Simulation summary

r2SCAN meta-GGA gives the BaAs2P (1 0 0) surface (C2/m) an E_surf of 0.5 J/m2.